DFT results

r2SCAN predicts that substitutional Al at the Hf site in an amorphous HfO2 stack between TiN(001) electrodes (8.6×10¹³ cm⁻², site in the amorphous HfO2 3.2 Å from the electrode's outer plane at interface 1, bonded to 1 N and 5 O) (remark: one site in one model; the defect moves or rebonds away from this site) has a number of Bader electrons that the electrode gains from the defect of -0.48, a length of the Al atom's shortest bond, to O of 1.760 Å and a Bader charge of the Al atom of 2.58 e.